crystal, symmetry, system, method, remark, result
CGe7, No. 44, "neutral vacancy on the germanium sublattice (site 7 of 7), 32-atom cell, Ge-rich", rev-vdW-DF2, doubtful: it includes the strain energy of another functional's geometry, E_f 0.35 eV
CoFe2O9Sr3, No. 164, "substitutional tantalum impurity at the strontium site (site 1 of 2), 1 in 9", WC, -, density of states within about 0.4 eV of the Fermi energy 0.336 states/eV per atom; spin polarisation near the Fermi level -42.54 %; M_tot per cell 25.41 Bohr magnetons; largest local magnetic moment (spin contribution) 2.801 Bohr magnetons
Al6CuPt3, No. 156, "(11-20) slab, 8.4 Å film", DFT (PBEsol), -, E_vac − EF 4.75 eV
ZrMoN2, Pnma, "(010) surface, 4.5 Å film", DFT (r2SCAN), -, density of states within about 0.2 eV of the Fermi energy 0.576 states/eV per atom